Calculations on the gas-phase electron-impact dissociative ionization e + C2F3Br → CF2CBr⁺ + F + 2e (parent molecule: bromotrifluoroethylene) with CCSD(T)//ωB97X-D3(BJ) (remark: a ground state's spin is unsure) yield a thermochemical onset at 0 K of 14.22 eV.

Calculations on SnP (I4mm) with DFT-PBEsol (remark: not checked against measurements) yield a total Fermi surface area, summed over both spins of 25.3 Å⁻², a ⟨v_F⟩ of 13.8 ×10⁵ m/s and a g(E_F), electronic density of states per atom at the Fermi level of 0.254 states/(eV atom).